With LAK + defect scattering theory, we obtain for Si vacancy in NiSi (Pnma) (remark: not checked against measurements) a residual resistivity in the dilute limit (averaged over directions) of 13.8 μΩ cm per at.%.
With PBEsol + defect scattering theory, we obtain for off-center O on Si's site in MoSi2 (I4/mmm) (remark: not checked against measurements; only the initial slope, as a whole at.% may add far less; may not be converged with the cell's size) a residual resistivity in the dilute limit (averaged over directions) of 104 μΩ cm per at.%.
Calculations on substitutional Cl (Cl_Nb) in the off-centre configuration in cubic Nb3Al (triniobium aluminide) (Pm-3n) with r2SCAN + defect scattering theory (remark: not checked against measurements; the lattice has imaginary phonons in one or more functionals; may not be converged with the cell's size; may depend on the cell's size) yield a residual resistivity in the dilute limit of 46.4 μΩ cm per at.%.
Calculations on Mg at a substitutional site in cubic Nb (niobium) (Im-3m) with r2SCAN + defect scattering theory yield a residual resistivity in the dilute limit of 4.47 μΩ cm per at.%.
Calculations on Al on Zr's site in Zr4Al3 (P6/mmm) (the 2d Zr site) with LAK + defect scattering theory (remark: not checked against measurements) yield a residual resistivity in the dilute limit (averaged over directions) of 19.3 μΩ cm per at.%.
Calculations on substitutional C (C_Ni) in the off-centre configuration in trigonal Al3Ni2 (P-3m1) with PBEsol + defect scattering theory (remark: not checked against measurements) yield a residual resistivity in the dilute limit (averaged over directions) of 41.5 μΩ cm per at.%.
Calculations on a Si-on-Os antisite in cubic OsSi (osmium monosilicide) (Pm-3m) with RPBE + defect scattering theory (remark: not checked against measurements; spin-orbit coupling would change it) yield a residual resistivity in the dilute limit of 9.60 μΩ cm per at.%.
With LAK + defect scattering theory, we obtain for off-center N on the Au site in AuAl₂ (Fm-3m, #225) (remark: not checked against measurements; spin-orbit coupling would change it) a residual resistivity in the dilute limit of 16.4 μΩ cm per at.%.
With RPBE + defect scattering theory, we obtain for substitutional Cl (Cl_Cu) in the off-centre configuration in tetragonal CuAl2 (copper dialuminide) (I4/mcm) (remark: not checked against measurements) a residual resistivity in the dilute limit (averaged over directions) of 11.7 μΩ cm per at.%.
With PBEsol + defect scattering theory, we obtain for the In interstitial in cubic CoSi2 (cobalt disilicide) (Fm-3m) (remark: not checked against measurements; may not be converged with the cell's size) a residual resistivity in the dilute limit of 8.40 μΩ cm per at.%.
With LAK + defect scattering theory, we obtain for Zn at a substitutional site in cubic Al (aluminum) (Fm-3m) a residual resistivity in the dilute limit of 0.261 μΩ cm per at.%.
With LAK + defect scattering theory, we obtain for Ge at a substitutional site in cubic Ta (tantalum) (Im-3m) a residual resistivity in the dilute limit of 6.58 μΩ cm per at.%.
With LAK + defect scattering theory, we obtain for substitutional F (F_Si) in the off-centre configuration in orthorhombic PtSi (platinum silicide) (Pnma) (remark: not checked against measurements; the crystal distorts easily, so it may depend on the cell; may depend on the cell's size) a residual resistivity in the dilute limit (averaged over directions) of 43.7 μΩ cm per at.%.
With r2SCAN + defect scattering theory, we obtain for Zr on Ag's site in Ag (Fm-3m) a residual resistivity in the dilute limit of 13.2 μΩ cm per at.%.
Calculations on substitutional Ru on the Al site in tetragonal Al3Zr (zirconium trialuminide) (I4/mmm) (Al 4e site, D0_23 structure) with PBEsol + defect scattering theory (remark: not checked against measurements) yield a residual resistivity in the dilute limit (averaged over directions) of 69.6 μΩ cm per at.%.
Calculations on Be on Cu's site in Cu (Fm-3m) with LAK + defect scattering theory yield a residual resistivity in the dilute limit of 0.621 μΩ cm per at.%.
With RPBE + defect scattering theory, we obtain for substitutional Co on the Si site in orthorhombic ZrSi2 (zirconium disilicide) (Cmcm) (Si site, Wyckoff 4c, nearest neighbor Si, dNN = 2.60 Å) (remark: not checked against measurements; it's magnetic in only some functionals) a residual resistivity in the dilute limit (averaged over directions) of 61.8 μΩ cm per at.%.
With r2SCAN + defect scattering theory, we obtain for W vacancy in W5Si3 (I4/mcm) (the 16k W site) (remark: not checked against measurements; spin-orbit coupling would change it) a residual resistivity in the dilute limit (averaged over directions) of 42.9 μΩ cm per at.%, a residual resistivity in the dilute limit (along a) of 42.6 μΩ cm per at.% and a residual resistivity in the dilute limit (along c) of 43.7 μΩ cm per at.%.
Calculations on substitutional Re on the Co site in cubic CoSi (cobalt monosilicide) (P213) with r2SCAN + defect scattering theory (remark: not checked against measurements; only the initial slope, as a whole at.% may add far less; it's magnetic in only some functionals) yield a residual resistivity in the dilute limit of 744 μΩ cm per at.%.
Calculations on substitutional N (N_Ir) in the off-centre configuration in cubic AlIr (Pm-3m) with r2SCAN + defect scattering theory (remark: not checked against measurements; may not be converged with the cell's size; spin-orbit coupling would change it) yield a residual resistivity in the dilute limit of 18.7 μΩ cm per at.%.
Calculations on the H interstitial in tetragonal Al3Nb (niobium trialuminide) (I4/mmm) (D0_22 structure) with PBEsol + defect scattering theory (remark: not checked against measurements; only the initial slope, as a whole at.% may add far less; may not be converged with the cell's size) yield a residual resistivity in the dilute limit (averaged over directions) of 10.1 μΩ cm per at.%.
With RPBE + defect scattering theory, we obtain for substitutional Ga on the Al site in cubic NiAl (nickel monoaluminide) (Pm-3m) (remark: not checked against measurements) a residual resistivity in the dilute limit of 0.101 μΩ cm per at.%.
Calculations on substitutional C on the Si site in orthorhombic HfSi2 (hafnium disilicide) (Cmcm) (Si site, Wyckoff 4c, nearest neighbor Si, dNN = 2.58 Å) with PBEsol + defect scattering theory (remark: not checked against measurements) yield a residual resistivity in the dilute limit (averaged over directions) of 29.0 μΩ cm per at.%.
With r2SCAN + defect scattering theory, we obtain for interstitial Si in TiSi2 (Fddd) (with a the shortest axis and c the longest) (remark: not checked against measurements; a host atom left its site as it relaxed; another form has nearly the same energy) a residual resistivity in the dilute limit (averaged over directions) of 8.83 μΩ cm per at.%, a residual resistivity in the dilute limit (along a) of 7.23 μΩ cm per at.%, a residual resistivity in the dilute limit (along b) of 9.88 μΩ cm per at.% and a residual resistivity in the dilute limit (along c) of 9.37 μΩ cm per at.%.